Computed values

Q: What does r²SCAN give for the MoPt2-type VNi2 (001) surface (7.5-Å-thick slab) (remark: doubtful: it includes the strain energy of another functional's geometry)?
A: The surface energy per unit area is 2.98 J m-2.

Q: What does r²SCAN give for the L11 CuNi (11-20) surface (7.4-Å-thick slab)?
A: The near-Fermi-level density of states (DOS, window half-width ≈ 0.2 eV) is 1.120 states/eV per atom.

Task: estimate the PBE+D3(BJ) result for a nanosheet of In2GaSe3 (Cm, #8) (1-layer slab).
Answer: electron affinity 4.25 eV

Task: estimate the PBE+D3(BJ) result for Bi4Sb4Te5Se7 (P2/m).
Answer: ΔHf -0.27 eV/atom

Q: What does PBE give for the Cu3Au-type PtCu3 (111) surface (10.8-Å-thick slab)?
A: The work function is 5.03 eV.

Q: What does r²SCAN give for the CaGa2 (11-20) surface (P63/mmc, #194) (6.8-Å-thick slab) (remark: doubtful)?
A: The near-Fermi-level density of states (DOS, window half-width ≈ 0.2 eV) is 0.320 states/eV per atom.

Task: estimate the rSCAN result for Mg3As2 (Pn-3m).
Answer: harmonic average of the effective mass of holes over crystal directions 0.560 m_0

Q: What does AM05 give for L10 FeNi?
A: The magnetic moment is 1.58 μB/atom.
In experiments on Fe0.5Ni0.5 (alloy, Fm-3m), the saturation moment per atom is 1.56 μB (single crystal, 300 K, disordered, volume magnetization).

Task: estimate the r²SCAN result for WGeSi (I4mm, #107) (remark: doubtful: it includes the strain energy of another functional's geometry).
Answer: ΔHf -0.07 eV/atom

Task: estimate the TPSS result for the (0001) surface of CoAlO3 (R-3) (4.3 Å film) (remark: doubtful: it includes the strain energy of another functional's geometry).
Answer: surface energy per unit area 1.82 J m-2

Q: What does rev-vdW-DF2 give for the wurtzite zinc monoselenide (10-10) surface (13.8-Å-thick slab)?
A: The electron affinity is 4.22 eV.
When ZnSe (F-43m) is measured, the electron affinity is 4.09 eV (approximate value).

Q: What does PBEsol give for YScN2 (P4/mmm, #123) (remark: doubtful: it includes the strain energy of another functional's geometry)?
A: The ΔHf is -1.90 eV/atom.